r2SCAN+rVV10 run on InGaZnO4 (amorphous), one Ne atom, at one cell's bottleneck, in a ring of 2 Ga, 3 In, 1 Zn and 6 O atoms, centred 1.75 Å from the nearest atom of the undisturbed glass, closest contact Ne to O 2.27 Å (remark: a learned potential made the glass; bonds of the glass change; a lower path may be missing) finished: length of the jump through the saddle point = 2.8 Å, largest net atomic displacement in the glass network on barrier crossing = 1.7 Å, single-hop migration barrier from the shallower site (coarser settings) = 0.47 eV, diffusion barrier of that individual hop from its more stable site, with coarser settings = 1.06 eV